Calculated properties

Within r2SCAN+U+rVV10, a (01-3) slab of Mo2O5F2 (P1) (remark: may be polar) is found to have a γ_surf of 0.31 J/m².